Computed values

formula & space group & system & method & remark & result \\
\hline
bare silicon (111) in the adatom and rest-atom (2×2) reconstruction & - & C atom (bonded to H and 2 C, and to Si of the surface; one of 2 alike) of intact adsorbed aniline, areal coverage of 0.65 per square nanometer & PBEsol ΔSCF on r2SCAN+rVV10 geometries & not checked against measurements; the real surface's full reconstruction is left out & core-level C 1s binding-energy shift (relative to C bonded to H and 2 C in gaseous aniline, a mean over 2 such atoms) -0.85 eV \\
WSi$_{2}$ & I4/mmm & bound P–vacancy pair, with the vacancy on the Si site,, P adjacent to 5 W and 9 Si & r²SCAN & - & Bader charge of P -0.76 e; Bader volume of P 14.4 Å³ \\